First-principles data

- N vacancy close to the Al0.25Ga0.75N(0001)/Al2O3 interface, 6.1 Å inside Al0.25Ga0.75N from its N-polar (000-1) interface with Al2O3 (interface 2), bonded to 1 Al and 3 Ga: r2SCAN (remark: one site in one model; the same calculation in HSE06 missed its lab check) (+3/+1) charge transition level above the VBM of Al0.25Ga0.75N 0.02 eV, (+1/0) charge transition level above the VBM of Al0.25Ga0.75N 2.67 eV
- three-N-backed Al dangling-bond trap near Si3N4 on polar-face Al0.25Ga0.75N, in Al0.25Ga0.75N, 0.7 Å from the metal-polar Al0.25Ga0.75N(0001)/Si3N4 interface (no. 1): HSE06 (remark: one site in one model; this method failed its lab check on Si and SiC) (+1/0) charge transition level above the VBM of Al0.25Ga0.75N 3.20 eV, CTL (+1/0) depth below the Al0.25Ga0.75N CBM 0.52 eV, E_t − E_v (+1/0), a-Si3N4 2.46 eV, E_c − E(+1/0), amorphous Si3N4 1.99 eV